[SOGGA11] MgZrZn [P4/nmm, no. 129], applied [100]–[001] shear of +3%: density of states within about 0.2 eV of the Fermi energy = 0.611 states/eV per atom, E_strained − E_unstrained = 2.893 meV/atom, shear stress = 1.447 GPa
[DFT (PBEsol)] Ag2LiSbTe4 [I-42m, no. 121]: bulk elastic modulus = 32 GPa
[r2SCAN meta-GGA] cesium hexafluoroosmate(V) (CsOsF6) [R-3m, no. 166]: average electron effective mass = 5.41 m_e
[MACE-MPA-0 (machine-learned potential)] CoNiGeSi [Pm, no. 6], +0.5% isotropic strain within the (001) plane: E_strained − E_unstrained = 0.458 meV/atom, avg. in-plane stress (+ = tension) = 1.168 GPa
[PET-OMat-S (machine-learned potential)] Ti4ZnSiC2 [P-6m2]: Hill shear modulus = 86.14 GPa, isotropic Young's modulus in the Voigt–Reuss–Hill (VRH) scheme = 213.2 GPa, c11 = 271.5 GPa, c12 = 86.04 GPa, c13 = 63.19 GPa, c33 = 254.5 GPa
[DFT (PBEsol)] MnCoZrSi2 [I-4m2]: bulk elastic modulus = 186 GPa
[DFT-LDA] KTlAu2I4 [I222, no. 23] (remark: doubtful): average electron effective mass = 0.60 m_e
[DFT-LDA] FePdSb [P4/nmm, no. 129], parallel spin configuration: largest on-site spin moment = 1.903 Bohr magnetons